Compound & Space group & System & Theory & Remark & Result \\
\hline
hydrogen (H) & Cmmm, orthorhombic & shear strain of +1.5% between the [010] and [100] directions & DFT-LDA & doubtful: this method may have relaxed the cell to another structure than the given one & energy relative to the unstrained cell 2.816 meV/atom; shear stress 0.739 GPa \\
BaSrZr2O6 & Amm2 & +2.4% biaxial strain in the (001) plane & DFT (PBEsol) & - & energy relative to the unstrained cell 14.47 meV/atom; mean in-plane stress, positive in tension 6.714 GPa \\
ordered WS$_{1.5}$Se$_{0.5}$ & - & freestanding sheet, uniaxially strained in-plane by +1%, normal to a shortest lattice vector, remaining dimensions unchanged & CHGNet 0.3.0+D3(BJ) (machine-learned potential) & - & energy relative to the unstrained cell 0.991 meV/atom; uniaxial stress, positive in tension 1.010 N/m \\
SrCaO2 & P-6m2 & +2% uniaxial strain along [1-100], other dimensions held & PET-OMAD-S+D3(BJ) (machine-learned potential) & - & energy relative to the unstrained cell 3.355 meV/atom; uniaxial stress, positive in tension 3.686 GPa \\